Calculated properties

HSE06 hybrid DFT run on rhombohedral Ti3MoC3N(11-20) slab [R3m], 6.0 Å film finished: work function = 3.8 eV
r2SCAN meta-GGA run on rhombohedral intermetallic Co3Al4(11-20) slab [R3m], 4.1 Å film (remark: doubtful) finished: surface energy = 1.6 J/m2
GGA-PBEsol run on monoclinic Ba2AgB2O6 [C2/m], neutral vacancy on the Ag sublattice (V_{Ag}), 66-atom cell, from the pure elements finished: formation energy = 0.6 eV
r2SCAN meta-GGA run on tetragonal potassium cadmium titanium oxide K2CdTiO4 [I-4], Ti-site Zr (Zr_{Ti}), 1 in 4 finished: lattice constant a = 5.926 Å, lattice constant c = 8.108 Å, mean distance from the doped site to its 4 nearest neighbours = 1.970 Å, change in volume per atom = 2.139 %